Computed values

InGaZnO4 quenched into the amorphous state at 3 K ps⁻¹, Ga atom (neighbours O at 1.84, 1.84, 1.86 and 1.90 Å; nearest metal Zn at 3.08 Å; 3.13 Å from the defect) at an O vacancy (charge +2; the missing O was bonded to 1 Ga and 2 Zn; nearest metals Ga at 2.0 Å, Zn at 2.1 Å, Zn at 2.7 Å, Ga at 3.1 Å and Ga at 3.1 Å)
functional: r2SCAN
remark: not checked against measurements; a learned potential made the glass; the structure isn't a minimum in HSE06; includes a lasting rearrangement of the glass; without the cell's charged background, about 0.2 eV higher per unit of positive charge; with the core hole its sign may differ
initial-state Ga 1s binding energy relative to the average for gallium in the defect-free film: -0.42 eV
initial-state contribution to the Ga 1s binding energy shift, referenced to the same atom with no defect present: -0.47 eV